Calculated properties

At the rev-vdW-DF2//r2SCAN+rVV10 level, MoF6 adsorbed on amorphous Si3N4 film surface with NH2 and NH site densities of 4.3 and 4.3 nm⁻², respectively (1.16 nm² surface unit cell) (remark: not checked against measurements; one patch of a glass that a learned potential made; the slab has a lower form) shows a molecular adsorption energy (negative if bound) of -0.95 eV.